GFN1-xTB (tight binding) gives GeSi4C4Sn (Imm2) (-2% biaxial strain parallel to (001)) a density of states within about 0.2 eV of the Fermi level of 0.177 states/eV per atom, an energy relative to the unstrained cell of 8.674 meV/atom and a mean in-plane stress, positive in tension of -5.363 GPa. DFT (PBE) gives KRuHf2O6 (C2/m) a mean distance from the Ru site to its 6 nearest neighbours of 2.063 Å. PET-OMAD-S (machine-learned potential) predicts that TaSiC2 (P63mc) has an elastic constant C44 of 57.57 GPa, a Poisson's ratio (Hill average) of 0.308, a longitudinal speed of sound in a polycrystal of 6.381 km/s, a transverse speed of sound in a polycrystal of 3.360 km/s and an elastic Debye temperature of 485.9 K. In the lab, unstrained TiO2 (anatase, I41/amd) shows a hole mass of 0.8 m_e. GFN1-xTB (tight binding) predicts that TiO2 (P3221) (+2.4% biaxial strain in the (11-20) plane, other dimensions held) (remark: doubtful) has a hole mass (harmonic mean over directions) of 2.713 m_e.